When an O atom (bonded to 1 Ga and 2 Zn; 2.82 Å from the defect) at interstitial H (charge -1; as a hydroxyl; nearest metals Zn at 2.4 Å, Zn at 2.5 Å, In at 2.7 Å, Zn at 2.8 Å and Zn at 3.3 Å) in amorphous phase of In-Ga-Zn-O with 1:1:2 cation stoichiometry is calculated with DFT-r2SCAN (remark: not checked against measurements; a learned potential made the glass; metals trap two of the electrons, and in HSE06 such forms are almost never as stable as charge +1; includes a lasting rearrangement of the glass; without the cell's charged background, about 0.2 eV higher per unit of positive charge; with the core hole its sign may differ), the O 1s binding energy shift in the initial-state approximation, relative to the O mean in the pristine film is -0.01 eV and the initial-state O 1s core-level binding energy shift relative to the same atom in the defect-free structure is 0.35 eV.

We ran CCSD(T)//ωB97X-D3(BJ) on the gas-phase dissociation SiH3CH2SiH2Me → SiH3CH2SiH2 + CH3 (parent molecule: 1,3-disilabutane) (remark: not checked against measurements) and found that its 0 K bond dissociation energy is 3.78 eV.

When COOH* on Al-terminated θ-CuAl2(001) is calculated with optB88-vdW//rev-vdW-DF2 (remark: the same calculation in rev-vdW-DF2 missed its lab check), the formation energy referenced to gas-phase H2O, CH4 and H2 is 0.98 eV.

We ran PBE0-D3(BJ)/SMD//B3LYP-D4 on the aqueous cleavage of the Si-N bond of Si(SiH3)(NH2)2-NHSiH3 (a cluster model of silicon-rich nitride) by F⁻ (associative attack at 1 molar etchant, with 3 more water molecules included explicitly) (remark: this method missed its lab check; the change with temperature is unreliable; the vibrations don't confirm a saddle; ωB97M-V's Si-N barriers are far below those from measured etch rates) and found that its base-10 logarithm of the per-bond Eyring rate in s⁻¹ at 80 °C and an etchant concentration of 1 mol L⁻¹ is -0.6.

When the post-reaction complex in the gas-phase reaction of MoF6 with SiH(NH2)3 to give MoHF5 and SiF(NH2)3 (singlet; second reactant: a molecular model of a hydride on nitride; surface modeled: silicon nitride) is calculated with ωB97X-D3(BJ), the entropy relative to the separated reactants at 298 K and 1 bar is -167.3 J/(mol K), the d(Mo–N) of the additional bond between the reactants is 2.27 angstrom, the MBO of the extra Mo–N bond between the two reactants is 0.54 and the sum of Hirshfeld charges on the atoms of the first reactant is -0.41 e.

When an Mo atom inserted into amorphous Ga2O3 (averaged over the lowest-energy site in each cell) is calculated with DFT-r2SCAN (remark: not checked against measurements; a learned potential made the glass; charge or spin leaves the guest in some cells; a charge between them is left out, as it didn't stay on the guest), the trap level E_t − E_v (3+/0) is 2.34 eV.

We ran DFT-r2SCAN on interstitial O in amorphous Ga-Zn-O with an Ga/Zn atomic ratio of 1/5 (at the position where it settles into a peroxide moiety at charge 0, one O bridging Zn atoms at 1.94 and 2.00 Å, the other bridging Zn atoms at 1.96 and 1.97 Å) (remark: a learned potential made the glass; not checked against measurements, and a related check on crystals missed; a single hole may be bound too weakly; one site in one model) and found that its effective Hubbard correlation energy U of the defect is -0.04 eV.

When an unsupported 5-cation-layer (111) slab cleaved from ferroelectric o-Hf0.5Zr0.5O2 (Pca21) (polar along c, Hf and Zr ordered in alternate layers, after adsorption of 5 H2O on each face of the 45 Å² cell) is calculated with LDA on r²SCAN+rVV10 geometries (remark: the same calculation in r2SCAN+rVV10 missed its lab check; includes the effect of the field from its faces' net charge), the E_ads per H2O on the clean slab (negative if exothermic) is -1.439 eV.

When monoclinic BaCuN (space group C2/c, no. 15) (relaxed using the r2SCAN functional, b the shortest axis and a the longest) is calculated with DFT-r2SCAN (remark: its Fermi surface is small, so slight doping could change this greatly; it has a gap, or nearly one, in some functional, so may be no metal), the resistivity × mean free path (constant MFP, based on direction-averaged conductivity) is 1170 ×10⁻¹⁶ Ω m².

We ran LC-ωPBE-D3(BJ)/SMD//B3LYP-D4 on HF-induced rupture of the Zn–O bond of Zn(OH)(H2O)2–OIn(OH)2(H2O) in aqueous medium (cluster representing an oxide of In, Ga, Zn or Sn, like IGZO or ITO) (microsolvated by 3 extra waters, 1 mol/L etchant, metal binds the entering ligand first) (remark: this method missed its lab check; the metal has fewer neighbors than in many solids, so may react far more easily than its film; the metal may hold too few waters; ωB97M-V's barriers on metals are below measured ones; forms with a further bridge, which can be much lower, were left out) and found that its ΔG‡ at 25 °C (maximum rise in G from the reactants or any prior minimum) is 33.3 kJ/mol and its base-10 logarithm of the per-bond Eyring rate in s⁻¹ at 25 °C and an etchant concentration of 1 mol L⁻¹ is 7.0.

We ran RPBE on cubic Mo (space group Im-3m, no. 229) (under uniaxial compression along [110], all other stress components relaxed) and found that its compressive Cauchy stress at a compressive strain of 11% is 29.2 GPa, its compressive Cauchy stress at a compressive strain of 12% is 29.4 GPa, its compressive Cauchy stress at a compressive strain of 13% is 28.7 GPa and its compressive Cauchy stress at a compressive strain of 14% is 25.6 GPa.

When the reaction SiH2Cl2(g) → SiH2Cl* + Cl* (dissociative adsorption) at two bonded surface atoms (bare Ge and bare Ge) on otherwise H-covered Ge(110) (1.36 nm² cell) is calculated with transition-state theory on HSE06-D3(BJ)//r²SCAN+rVV10 with a ωB97M-V cluster correction (remark: r2SCAN+rVV10 missed its lab check on barriers), the base-10 logarithm of the per-site rate (s⁻¹, per free site) of barrier crossing from the gas at 1 Torr and 300 °C is -0.1, the base-10 logarithm of the per-site rate (s⁻¹, per free site) of barrier crossing from the gas at 1 Torr and 400 °C is 0.1, the base-10 logarithm of the per-site rate (s⁻¹, per free site) of barrier crossing from the gas at 1 Torr and 500 °C is 0.2, the lg(k/s⁻¹), adsorbed state → TS, at 300 °C is 7.0, the lg(k/s⁻¹), adsorbed state → TS, at 400 °C is 7.6 and the lg(k/s⁻¹), adsorbed state → TS, at 500 °C is 8.1.

When C_B-V_N in zinc-blende BN (lowest-energy configuration for each charge state) is calculated with DD-r²SCAN (remark: the pair may not be bound; not checked against measurements), the relaxation volume in charge state +2 with the Fermi level at the valence band maximum is -0.2 Å^3, the defect relaxation volume in charge state +2 at E_F = E_CBM is 1.0 Å^3, the gradient of formation energy against tensile biaxial strain, (001) plane, charge +2, p-type limit (E_F at VBM) is 9 meV/%, the rate of change of the formation energy with uniaxial-stress tensile strain along [110], q = +2, Fermi energy at the valence band edge, lowest value over orientations is -3 meV/% and the max. dE_f/dε over orientations (uniaxial stress ∥ [110], tensile ε > 0, q = +2, E_F = E_VBM) is 13 meV/%.

We ran rev-vdW-DF2 on AlH2(CH2CHCH2)* dissociation into AlH2* and CH2CHCH2* on the Al/Ni-terminated NiAl(110) surface (remark: this method puts whole depositions too far uphill) and found that its reaction energy E_rxn, non-interacting separate adsorbates is 0.28 eV.

When the reaction Ge-H* + PH3 → Ge-PH2* + H2 on H-terminated Si0.5Ge0.5(100)-(2×1) (one H per dimer atom) (lateral cell area: 1.22 nm²) is calculated with HSE06-D3(BJ)//r²SCAN+rVV10 (remark: not checked against measurements; one random arrangement of the alloy), the reaction energy to the adsorbed products, relative to the separated reactants is -0.44 eV, the net reaction energy with reactants and products at infinite separation is -0.39 eV and the by-product desorption energy is 0.06 eV.

When a surface O atom (bonded to 3 Hf, and to Hf of the adsorbate; 1.0 Å below the adsorbate-free surface's top heavy atom) beside the adsorbed product of the step O-H* + O-Hf(OMe)3* → (O)2Hf(OMe)2* + MeOH (earlier: Hf(OMe)4 monomer binds at O-H and loses OMe as MeOH) on hydroxylated monoclinic HfO2(-111), with 2.3 terminal OH and 2.3 bridging OH per nm² (coverage 0.76 per nm²) is calculated with r²SCAN+rVV10 (remark: the product may have lower forms), the minimum bond distance r_min(O–Hf) is 2.09 angstrom, the d_max(O–Hf) is 2.41 angstrom and the O–Hf(ads) bond length is 2.24 angstrom.